First-principles data

Ca₂CdO₃ in P-3m1, N on the O site (next to 3 Ca and 3 Cd), site fraction 1/12 | DFT (r2SCAN) (remark: doubtful: the run may have ended in a false, metastable or unconverged electronic or spin state) | optical reflectivity at a wavelength of 589 nm 9.403 % | RI at 589 nm 1.869 | absorption index k at 589 nm 0.145
TiW₂Mn in F-43m, Mo on the Mn site, site fraction 1/8 | hybrid DFT (HSE06) | N(E) within ~0.4 eV of EF 0.617 states/eV per atom
CuGaSn in R-3m, (10-11)-oriented surface, thickness t = 11.0 Å | hybrid DFT (HSE06) | work function Φ 4.3 eV
B1 magnesia, Rh on the Mg site, site fraction 1/27 | PBEsol+SOC | M_tot per cell 0.996 Bohr magnetons | maximum local spin moment 0.730 Bohr magnetons | maximum magnitude of the site-projected orbital moment 0.009 Bohr magnetons
Sr3Bi2 in R-3c, (10-11) surface, 10.4 Å film | hybrid DFT (HSE06) | calculated energy gap 1.0 eV
InGa5P6 in R3, neutral In-on-Ga antisite (site 1 of 3), 24-atom cell | DFT-PBEsol | calculated largest gap near EF 1.205 eV | calculated energy of the lowest unoccupied state relative to the highest occupied state 1.205 eV
MoSn₄S₁₀ in C2/m, two-dimensional (2D) nanosheet, 2-layer slab | HISS | IP 7.2 eV
LaYGa₂ in P4/mmm, Hg on the Ga site, site fraction 1/16 | r²SCAN+SOC | N(E) within ~0.4 eV of EF 0.541 states/eV per atom